HgGaBr in P3m1, No. 156 by r2SCAN+rVV10 => g(E$_F$) 0.011 per eV per atom
C$_{18}$H$_{48}$GeSi$_4$ in R3, No. 146 by r2SCAN+rVV10 => ⟨q$_{Bader}$⟩(Ge) -0.67 e, ⟨q$_{Bader}$⟩(Si) 2.32 e, ⟨q$_{Bader}$⟩(C) -0.50 e, ⟨q$_{Bader}$⟩(H) 0.01 e